{"formula": "Fe7Co", "sg": "P2/m", "case": "+1.6% biaxial strain in the (100) plane", "xc": "GGA-PBEsol", "net magnetic moment μ [μ_B/atom]": 2.39}
{"formula": "ScBCO", "case": "nanosheet, in the InBCO lattice", "xc": "GGA-PBE", "lowest Γ-point phonon frequency excluding acoustic modes (imaginary reported as negative) [1/cm]": -124.5}
{"formula": "rorisite (CaFCl)", "case": "at 5 GPa", "xc": "GGA-PBEsol", "remark": "without LO-TO splitting", "top zone-centre optical mode [1/cm]": 366}
{"formula": "GaAlN2", "sg": "P3m1", "case": "(0001) plane strained biaxially by -1.6%", "xc": "r²SCAN", "lattice strain perpendicular to the (0001) planes [%]": 0.816}
{"formula": "Ga4PAs3", "sg": "Amm2", "xc": "PET-OMAD-S (machine-learned potential)", "relative energy vs. Pmm2 ordering [meV per atom]": 2.287}
{"formula": "ReMoO6", "sg": "Cmmm", "case": "(100) plane strained biaxially by -0.75%", "xc": "GGA-PBE", "remark": "doubtful", "mean density of states in a window of roughly ±0.4 eV centred on E_F [states/eV per atom]": 0.221, "elastic strain energy [meV per atom]": 2.420}
{"formula": "SnBiSbSe4", "sg": "R3m", "xc": "r²SCAN", "atomic volume [Å³/atom]": 27.3}
{"formula": "LaFeO3", "sg": "Pnma", "xc": "GGA-PBEsol", "longest Fe–neighbour distance in the first coordination sphere [Å]": 1.932}
{"formula": "Zn2GaAl3O8", "sg": "R-3m", "xc": "GGA-PBEsol", "effective mass of electrons [m_e]": 0.32}
{"formula": "MgPt3N3F3", "sg": "Pm", "xc": "GGA-PBE", "mean density of states in a window of roughly ±0.2 eV centred on E_F [states/eV per atom]": 0.334}
{"formula": "Si2GeSn", "sg": "P3m1", "xc": "r2SCANh", "calculated bandgap [eV]": 0.00}
{"formula": "In2Ga3PAs4", "sg": "R3m", "case": "at 6 GPa", "xc": "PET-MAD-S 1.6+D3(BJ) (machine-learned potential)", "atomic volume [Å³/atom]": 22.3}
{"formula": "GaAlSb2", "sg": "P-4m2", "case": "(001) plane strained biaxially by -1%", "xc": "GGA-PBE", "a-axis length [Å]": 4.363, "c lattice constant [Å]": 6.262, "D_calc [g cm⁻³]": 4.740, "mean nearest-neighbour distance [Å]": 2.684, "shortest Al–X distance (X in the first shell) [Å]": 2.686, "longest Al–neighbour distance in the first coordination sphere [Å]": 2.686}
{"formula": "In2Al3P5", "sg": "Imm2", "case": "(100) plane strained biaxially by +2%", "xc": "GGA-PBEsol", "calculated min. direct gap [eV]": 1.067}
{"formula": "FePd", "sg": "P6_3/mmc", "xc": "GGA-PBEsol", "atomic volume [Å³/atom]": 13.2}
{"formula": "Ga3PAsSb", "sg": "P3m1", "case": "in the Al3PAsSb lattice", "xc": "r²SCAN", "calculated bandgap [eV]": 0.00}
{"formula": "Sn2GeN4", "sg": "P2_1/m", "xc": "HSE06+D3(BJ)", "calculated min. direct gap [eV]": 1.899}
{"formula": "Al2Cu", "sg": "P-3m1", "case": "(11-20) plane strained biaxially by +4.5%", "xc": "PET-OMat-S (machine-learned potential)", "elastic strain energy [meV per atom]": 30.07, "avg. in-plane stress (+ = tension) [GPa]": 6.944}
{"formula": "FeSe", "case": "nanosheet, strained +1.5% along both in-plane axes", "xc": "GGA-PBEsol", "remark": "doubtful", "lowest Γ-point phonon frequency excluding acoustic modes (imaginary reported as negative) [1/cm]": 149.1}
{"formula": "MgCdZnO3", "sg": "P3m1", "case": "(0001) plane strained biaxially by -0.5%", "xc": "GGA-PBEsol", "a-axis length [Å]": 3.327, "c lattice constant [Å]": 16.43, "D_calc [g cm⁻³]": 5.276, "mean nearest-neighbour distance [Å]": 2.011, "shortest Mg–X distance (X in the first shell) [Å]": 1.960, "longest Mg–neighbour distance in the first coordination sphere [Å]": 2.012}
{"formula": "W4Se7S", "sg": "Cm", "case": "(001) plane strained biaxially by -2%", "xc": "PBE+D3(BJ)", "longest S–neighbour distance in the first coordination sphere [Å]": 2.413, "lattice strain perpendicular to the (001) planes [%]": 0.624}
{"formula": "ZrVN2", "sg": "Pmmm", "case": "under +2.25% shear between [001] and [010]", "xc": "SevenNet-0 (machine-learned potential)", "elastic strain energy [meV per atom]": 0.754, "shear component of the stress tensor [GPa]": 0.997}
{"formula": "SrInCrO4", "sg": "I4mm", "xc": "r²SCAN", "remark": "not the ground state", "E_form [eV/atom]": -2.24}
{"formula": "MgGeN2", "sg": "P3m1", "case": "[0001] axis strained uniaxially by -1.6%", "xc": "PW91", "atomic volume [Å³/atom]": 12.5}
{"formula": "Cr3GaP", "sg": "Pm-3m", "xc": "DFT-LDA", "atomic volume [Å³/atom]": 14.7}
{"formula": "LiBiTi2O6", "sg": "R3", "case": "(0001) plane strained biaxially by +3%", "xc": "GGA-PBE", "m_h* (harmonic average over directions) [m_e]": 2.174}
{"formula": "Ba2SnTiO6", "sg": "Amm2", "case": "[001] axis strained uniaxially by +0.5%", "xc": "r²SCAN", "remark": "doubtful", "m_h* (harmonic average over directions) [m_e]": 1.175}
{"formula": "SrHfMoO6", "sg": "F-43m", "xc": "GGA-PBE", "calculated min. direct gap [eV]": 1.377}
{"formula": "ZnPb2SnO5", "sg": "P3m1", "case": "+0.8% biaxial strain in the (0001) plane", "xc": "rev-vdW-DF2", "atomic volume [Å³/atom]": 16.1}
{"formula": "Zn2In2S5", "case": "nanosheet, strained +2% along both in-plane axes", "xc": "GGA-PBE", "mean nearest-neighbour distance [Å]": 2.429, "distance between the outermost atomic planes [Å]": 12.47, "shortest In–X distance (X in the first shell) [Å]": 2.490, "longest In–neighbour distance in the first coordination sphere [Å]": 2.752}
{"formula": "Ge3Si2", "sg": "R3m", "case": "(0001) plane strained biaxially by -2.4%", "xc": "GGA-PBE", "a-axis length [Å]": 3.886, "c lattice constant [Å]": 49.18, "D_calc [g cm⁻³]": 4.245, "mean nearest-neighbour distance [Å]": 2.395, "shortest Ge–X distance (X in the first shell) [Å]": 2.391, "longest Ge–neighbour distance in the first coordination sphere [Å]": 2.482}
{"formula": "Sc2InBi3", "sg": "P-6m2", "xc": "PET-OMat-S (machine-learned potential)", "remark": "without LO-TO splitting", "top zone-centre optical mode [1/cm]": 198}